{"formula": "monoclinic HfO2", "sg": "P21/c, no. 14", "case": "silver at the hafnium position", "xc": "DD-RSH-CAM", "zero-phonon transition energy for hole capture by the q = -3 defect [eV]": 3.45, "lattice reorganization energy λ (h⁺ capture, initial q = -3) [eV]": 1.23, "average phonon energy for hole capture in charge state -3 [meV]": 61, "lower bound on the electron–phonon coupling strength (Huang–Rhys S) for hole capture at defect charge -3": 20.0, "classical hole capture barrier (q = -3) [eV]": 1.01, "Eem (radiative h⁺ capture, initial charge -3) [eV]": 2.22}
{"formula": "ZnInGaO4", "sg": "R3m, no. 160", "case": "chromium at an interstitial site", "xc": "HSE", "remark": "a lower state may be missing; the guest may have taken a host atom's site; this method missed its lab check on levels", "no-phonon line energy for electron trapping by the defect in charge state +4 [eV]": 2.20, "dFC (electron capture, initial charge state +4) [eV]": 1.47}
{"formula": "hexagonal La2O3", "case": "palladium at the lanthanum position", "xc": "r2SCAN with HSE06 band edges", "zero-phonon transition energy for hole capture by the q = -3 defect [eV]": 3.12, "lattice reorganization energy λ (h⁺ capture, initial q = -3) [eV]": 1.05, "average phonon energy for hole capture in charge state -3 [meV]": 39, "lower bound on the electron–phonon coupling strength (Huang–Rhys S) for hole capture at defect charge -3": 27.1, "classical hole capture barrier (q = -3) [eV]": 1.01, "PL FWHM (300 K, hole capture, initial charge -3) [eV]": 0.60}
{"formula": "zinc-blende AlP", "case": "oxygen at the phosphorus position", "xc": "DD-RSH-CAM", "remark": "this method missed its lab check on levels", "zero-phonon transition energy for hole capture by the q = 0 defect [eV]": 1.84, "lattice reorganization energy λ (h⁺ capture, initial q = 0) [eV]": 0.51, "average phonon energy for hole capture in charge state 0 [meV]": 37, "lower bound on the electron–phonon coupling strength (Huang–Rhys S) for hole capture at defect charge 0": 13.7, "classical hole capture barrier (q = 0) [eV]": 0.85, "Eem (radiative h⁺ capture, initial charge 0) [eV]": 1.32}